Calculations on Fe3Ir(1 0 0) in #59 (4.0 Å slab) with HSE06 (remark: doubtful: the result may owe much to the strain of another method's geometry) yield a vacuum work function of 5.09 eV.

With r2SCAN, we obtain for MoCoNi2(0 0 1) in #63 (8.3 Å slab) a vacuum work function of 5.14 eV.

With HSE06, we obtain for substitutional bismuth on the manganese site (Bi_{Mn}) in InMnF3 in #2 (1 of 6 replaced) (remark: not the ground state; doubtful: the run may have ended in a false, metastable or unconverged electronic or spin state) a calculated HOMO-LUMO gap of 0.367 eV and a total spin magnetic moment of the cell of 26 Bohr magnetons.

Calculations on a neutral O interstitial in Ba2ScBiO6 in Fm-3m (30-atom cell) with PBEsol yield a calculated max. energy gap near EF of 1.798 eV and a calculated HOMO-LUMO gap of 1.798 eV.

With r2SCAN, we obtain for Ba3Rh3Cu2IrSn6 in #22 an atomic volume of 24.4 Å^3/atom.

Experiment gives SnAu (B8_1, P63/mmc) a band gap of 0 eV (a metal, no gap). Calculations on SnAu in Pm-3m with MS0 yield a calculated electronic band gap of 0.00 eV.

With r2SCAN, we obtain for substitutional antimony on the zirconium site (Sb_{Zr}) in K2Li2ZrTe4 in #5 (1 of 4 replaced) a calculated max. energy gap near EF of 1.125 eV and a calculated HOMO-LUMO gap of 0.363 eV.

Calculations on a freestanding sheet of FeCuO in #129 (1 layer thick) with optB86b-vdW (remark: not the ground state; doubtful: it includes the strain energy of another functional's geometry) yield an E_f of -0.47 eV/atom.